DFT results

Ga3NP2 (C222); DFT (PBEsol); formation energy: -0.30 eV per atom
GaAg2BTe2Se2 (C2); DFT (PBEsol); formation energy: -0.11 eV per atom
PtCuTi (P63/mmc); HSE06 hybrid DFT (remark: doubtful: it includes the strain energy of another functional's geometry); formation energy: -0.63 eV per atom
GaPd2Sc3 (P4/mmm); rev-vdW-DF2 (remark: doubtful: it includes the strain energy of another functional's geometry); formation energy: -0.85 eV per atom
ordered Cd0.4Hg0.4Zn0.2S (R3m); r²SCAN+rVV10; formation energy: -0.62 eV per atom
SrCP2 (R-3m); r2SCAN meta-GGA; formation energy: -0.20 eV per atom
Na3TaSe3S (Cm); r2SCAN meta-GGA; formation energy: -1.19 eV per atom
CdHg4S3Te2 (Cm); DFT (PBEsol); formation energy: -0.21 eV per atom
ordered AgAlSe1.5S0.5 (C2); r2SCAN meta-GGA; formation energy: -0.79 eV per atom
Cu3VSe3Te (R3m); MS2 (remark: doubtful: it includes the strain energy of another functional's geometry); formation energy: -0.37 eV per atom
CsAlS2 (Ama2); r2SCAN meta-GGA; formation energy: -1.55 eV per atom
NbCoO3 (R-3); BLYP (remark: not the ground state; doubtful: it includes the strain energy of another functional's geometry); formation energy: -1.96 eV per atom